{"compound": "[SrCl(OH)(H2O)5] (solvent: water)", "system": "distorted pentagonal bipyramidal, singlet", "method": "B3LYP-D4/C-PCM with no outer waters", "interatomic distance between bonded strontium and chlorine atoms [angstrom]": 2.847, "distance from Sr to the nearest coordinated water oxygen [angstrom]": 2.580, "longest Sr–OH2 bond length [angstrom]": 2.673, "bond distance between strontium and the hydroxyl oxygen [angstrom]": 2.594}